Sc5Nb3Fe6Be9Al in R3m by r²SCAN -> shear modulus 71 GPa, modulus of elasticity in tension 175 GPa
Ni3SnO5 in P21/c by r2SCAN+U+rVV10 -> magnetic moment per atom 0.00 μB/atom
MgAl2SiN4 in Pmn21 by HSE -> ΔHf -1.38 eV atom⁻¹
GaSi3N5 in P63/mmc by r²SCAN -> volume 11.4 Å³ per atom
Mg3GaN3 in C2/m by AFQMC on cohesion (with the RPA's size correction) -> cohesive energy from auxiliary-field quantum Monte Carlo 4.01 eV atom⁻¹, fraction of the cohesive energy due to electron correlation 44 %
Li3MnAl3O7 in R-3m by r2SCAN+U -> incompressibility 146 GPa
pyrochlore Lu2V2O7 by r²SCAN -> volume 11.0 Å³ per atom
SmGdCrNiSi4 in Pmmn by r2SCAN+DMFT at 600 K with a fixed double counting, paramagnetic (remark: 4f levels left out; 4f moments left out) -> energy gap from paramagnetic DMFT 0.0 eV, equal-time local moment from DMFT 2.72 Bohr magnetons, DMFT persistent local moment 1.94 Bohr magnetons